a-Al2O3 with a surface OH coverage of 7.2 per nm², reaction OH* + HCOOH → O2CH* + H2O, 1.11 nm² surface unit cell, gas-phase pressure of 10 Pa by transition-state theory on optB88-vdW//r²SCAN+rVV10 (remark: r2SCAN+rVV10 missed its lab check on sticking probabilities; includes a surface proton's move; one patch of a glass that a learned potential made; other bonds change too; the slab has a lower form; with estimated vibrations) => log10 of the site-normalized net reaction rate in s⁻¹ at 150 °C, with competing channels neglected 3.3, log10 of the site-normalized net reaction rate in s⁻¹ at 250 °C, with competing channels neglected 4.0, log10 of the site-normalized net reaction rate in s⁻¹ at 350 °C, with competing channels neglected 3.8, log10 of the site-normalized net reaction rate in s⁻¹ at 450 °C, with competing channels neglected 3.7
RuAl [Pm-3m], antisite disorder, long-range order parameter 0.91, where 1 is ordered and 0 random by PBEsol => root mean square deviation (RMSD) of atomic positions from the lattice sites 0.08 Å, largest principal strain against the perfect crystal at equal volume (in any cell, uncertain by up to 2 points) 0.3 %
5-layer stack of MoS2 in AbA BcB AbA BcB CbC stacking, stacking listed bottom to top, anions in uppercase by r²SCAN+rVV10 (remark: not checked against measurements) => E_b per interface 22.19 meV/Å^2, Δφ (electrostatic potential in vacuum, above minus below) -55.6 mV, perpendicular 2D polarization P_⊥ (positive from bottom to top) -0.492 pC/m
gaseous MoCp(OH), name: (cyclopentadienyl)(hydroxo)molybdenum by CCSD(T)//ωB97X-D3(BJ) (remark: not checked against measurements) => IP_vert 6.35 eV, adiabatic ionization energy 6.18 eV, adiabatic electron affinity 0.49 eV, vertical electron detachment energy of the anion 0.48 eV
polar orthorhombic (Pca21) Hf0.5Zr0.5O2 with Y on 12.5% of the cation sites, Ce on 6.25% of the cation sites and compensating vacancies on 3.12% of the O sites, stress-free, one quasi-random Hf13Zr13Y4Ce2O62 cell, single domain, axis 1 the long one and 3 along the polarization as counted from fluorite by r2SCAN (remark: not checked against measurements; the polar phase is strongly distorted; a more distorted form of the stress-free polar phase is lower) => elastic stiffness coefficient c11 (Voigt notation) 330 GPa, elastic stiffness coefficient c22 (Voigt notation) 396 GPa, elastic stiffness coefficient c33 (Voigt notation) 391 GPa, elastic stiffness coefficient c23 (Voigt notation) 135 GPa, elastic stiffness coefficient c13 (Voigt notation) 109 GPa, elastic stiffness coefficient c12 (Voigt notation) 126 GPa
InGaZnO4 (amorphous, low density, 5.24 g/cm³), O atom (bonded to 1 Ga and 2 Zn; 3.13 Å from the defect) at interstitial H (charge -1; as H on metal; nearest metals Zn at 1.6 Å, Zn at 1.8 Å, Zn at 3.3 Å, Ga at 3.4 Å and Ga at 3.7 Å) by HSE06 on r²SCAN geometries (remark: such values missed their lab check; a learned potential made the glass; usually not the lowest form at this charge) => C_Q (e²qQ/h) of ¹⁷O 4.90 MHz
tetragonal (P42/nmc) Hf0.5Zr0.5O2, clamped to the polar phase's (001) plane at -2% biaxial strain, in its own lowest orientation, one quasi-random Hf16Zr16O64 cell by PBEsol (remark: not checked against measurements) => average ion-clamped dielectric constant ε_∞ 5.39
polar Pca2₁ HfO2 containing Ca on 3.12% of cation sites together with compensating O-site vacancies on 1.56% of O sites, Hf31CaO63 SQS (one configuration), (001) film, in-plane strain -2% biaxial, single domain, long axis labelled 1, polarization axis labelled 3 with its sense taken from the fluorite parent by r2SCAN (remark: not checked against measurements) => effective piezoelectric coefficient d33,f of a clamped film along the film normal -1.35 pm/V
the sublimation In2I6(s) → In2I6(g), molecular crystal, space group P21/c, 2 formula units per primitive cell, hypothetical packing copied from the Ga analogue by rev-vdW-DF2 (remark: this method missed its lab check on differences between like compounds; the real compound may be bridged, and far less volatile; this functional's sublimation energies depend on the pseudopotentials) => static sublimation energy without vibrational contributions 137.5 kJ mol⁻¹, sublimation enthalpy ΔH_sub at 298 K 132.6 kJ mol⁻¹, rigid-molecule static sublimation energy (in-crystal molecular geometry) 139.3 kJ mol⁻¹, ΔE_relax (isolated molecule, crystal geometry → optimized geometry) -1.8 kJ mol⁻¹
reaction Ru(C2H5)Cp(CO)2* → Ru(C2H5)Cp(CO)* + CO* on Ru(0001) by RPBE//rev-vdW-DF2 (remark: this method puts whole depositions too far uphill) => reaction energy relative to isolated adsorbed species, without coadsorbate interactions -0.71 eV
interstitial N at the coincidence interface of tetragonal MoSi2(110) with Ti(0001), area per solute 0.71 nm², surface cell ratio 4:9, relative rotation 0.1°, residual Ti strain 2.8% / 2.5% by r2SCAN (remark: not checked against measurements; an idealized interface, with no sites tried inside the Ti) => ground-state-site segregation energy from an interstitial site in bulk MoSi2 (negative if energetically favourable) -5.75 eV
the reaction SiH4* → SiH3* + H* on Co/Si-terminated CoSi(100) precovered with 20.5 Co per nm², 1.17 nm² cell by rev-vdW-DF2 (remark: the barrier may be too low, as DFT didn't follow the whole path) => silicon-hydrogen distance in the activated complex (bond being broken) 1.85 Å, magnitude of the imaginary vibrational wavenumber at the saddle point, slab kept rigid 161 cm⁻¹, Q_ads^TS (Bader, net) -0.07 e, zero-point energy contribution to the forward activation barrier -0.03 eV